compound  symmetry  case  functional  remark  result
In4PAs2Sb  I-4  -  DFT-PBEsol  -  lowest Γ-point phonon frequency excluding acoustic modes (imaginary reported as negative) 47.26 1/cm; average lattice thermal conductivity at room temperature 12.15 W/m·K; phonon thermal conductivity perpendicular to the c-axis at room temperature 12.46 W/m·K; κL,c(300 K) 11.52 W/m·K; average lattice thermal conductivity of the isotopically pure crystal at room temperature 12.17 W/m·K
W2Cu  P-3m1  -  EAM (force field)  -  lowest Γ-point phonon frequency excluding acoustic modes (imaginary reported as negative) 122.9 1/cm
B20 NiSi  P213  -  MACE-MPA-0 (machine-learned potential)  -  lowest Γ-point phonon frequency excluding acoustic modes (imaginary reported as negative) 138.1 1/cm
Ca2Pb  Fm-3m  -  DFT-HSE06  -  lowest Γ-point phonon frequency excluding acoustic modes (imaginary reported as negative) 128.6 1/cm
CdO  Fm-3m  biaxially strained by -1.5% in the (110) plane  DFT-PBEsol  -  lowest Γ-point phonon frequency excluding acoustic modes (imaginary reported as negative) 242.8 1/cm
wurtzite Si0.5Ge0.5  -  sheared by +1.2% between the [11-20] and [0001] axes  Tersoff (force field)  -  lowest Γ-point phonon frequency excluding acoustic modes (imaginary reported as negative) 125.9 1/cm
SrHSI  P63mc  fixed SrHSBr cell  DFT-PBEsol  doubtful: it relaxed to a cell whose proportions differ from the given one's by over 8%  lowest Γ-point phonon frequency excluding acoustic modes (imaginary reported as negative) 43.52 1/cm
ZnLaNi2As2  P-3m1  -  DFT-HSE06  -  lowest Γ-point phonon frequency excluding acoustic modes (imaginary reported as negative) 89.06 1/cm
RbSc2F7  Cmmm  -  DFT-PBEsol  -  lowest Γ-point phonon frequency excluding acoustic modes (imaginary reported as negative) 67.76 1/cm; average high-frequency dielectric constant 2.489; long-wavelength index of refraction (isotropic average) 1.578
Al4BAs5  R3m  -  GFN1-xTB (tight binding)  -  lowest Γ-point phonon frequency excluding acoustic modes (imaginary reported as negative) 23.71 1/cm
SrAl2P2  R-3m  -  DFT-HSE06  -  lowest Γ-point phonon frequency excluding acoustic modes (imaginary reported as negative) 120.9 1/cm
Pt5Al  P-62m  -  DFT-r2SCAN  -  lowest Γ-point phonon frequency excluding acoustic modes (imaginary reported as negative) 65.92 1/cm
Ga2PN  P4/mmm  -  DFT-r2SCAN  -  lowest Γ-point phonon frequency excluding acoustic modes (imaginary reported as negative) -255.2 1/cm
ZrNi4Au  F-43m  -  DFT-PBEsol  -  lowest Γ-point phonon frequency excluding acoustic modes (imaginary reported as negative) 125.8 1/cm
HfThBr8  I-4m2  -  CAM-B3LYP+SOC  -  lowest Γ-point phonon frequency excluding acoustic modes (imaginary reported as negative) 20.23 1/cm
V5Ru  Cmmm  biaxially strained by -0.75% in the (100) plane  DFT-r2SCAN  -  lowest Γ-point phonon frequency excluding acoustic modes (imaginary reported as negative) 213.5 1/cm
Ca2PCl  R-3m  -  DFT-PBEsol  -  lowest Γ-point phonon frequency excluding acoustic modes (imaginary reported as negative) 95.95 1/cm; average high-frequency dielectric constant 5.745; average lattice thermal conductivity at room temperature 2.317 W/m·K; phonon thermal conductivity perpendicular to the c-axis at room temperature 2.692 W/m·K; κL,c(300 K) 1.567 W/m·K; average lattice thermal conductivity of the isotopically pure crystal at room temperature 2.356 W/m·K
InPdCu2Sn8  I4/mmm  -  DFT-r2SCAN  -  lowest Γ-point phonon frequency excluding acoustic modes (imaginary reported as negative) 46.57 1/cm
VMo2CrO6  R3  -  DFT-r2SCAN  -  lowest Γ-point phonon frequency excluding acoustic modes (imaginary reported as negative) 160.2 1/cm
BiInSe3  R3m  -  PET-OMAD-S+D3(BJ) (machine-learned potential)  -  lowest Γ-point phonon frequency excluding acoustic modes (imaginary reported as negative) 49.60 1/cm
GeSn2  P3m1  under uniaxial strain of +3% in the [0001] direction  DFT-PBEsol  -  lowest Γ-point phonon frequency excluding acoustic modes (imaginary reported as negative) 24.75 1/cm
K2PtSe2  Cmc21  fixed K2PtS2 cell  DFT-PBEsol  -  lowest Γ-point phonon frequency excluding acoustic modes (imaginary reported as negative) 21.02 1/cm; average high-frequency dielectric constant 6.238; long-wavelength index of refraction (isotropic average) 2.498
KAgTiF6  P312  -  SevenNet-0+D3(BJ) (machine-learned potential)  -  lowest Γ-point phonon frequency excluding acoustic modes (imaginary reported as negative) -33.17 1/cm
Mg2NaAlTe4  I-42m  fixed Mg2AgAlTe4 cell  DFT-r2SCAN  -  lowest Γ-point phonon frequency excluding acoustic modes (imaginary reported as negative) 35.83 1/cm; average high-frequency dielectric constant 5.051; long-wavelength index of refraction (isotropic average) 2.248; birefringence (ne − no) 0.057